Computed values

DFT-r2SCAN run on Hf2MnCo5B2 (P4/mbm) finished: formation energy from the elements = -0.48 eV per atom
DFT-r2SCAN run on Ni6BP2 (P-62m), (11-21) surface (remark: on the NiB side of (11−21), next to Ni) finished: r2SCAN activation energy for H2O dissociation from the gas phase = 0.21 eV, dissociation barrier of adsorbed H2O (r2SCAN) = 0.83 eV, energy of the H2O dissociation transition state with the r2SCAN functional = 0.21 eV, dissociative chemisorption energy of H2O with fragments on neighbouring sites at the r²SCAN level = -0.70 eV
r2SCAN+U run on SrCu2O3 (Cmmm) finished: shear elastic modulus = 52 GPa, Young's modulus of elasticity = 134 GPa
DFT-r2SCAN run on Ba3Si4S (I4/mcm) finished: theoretical energy band gap = 0.91 eV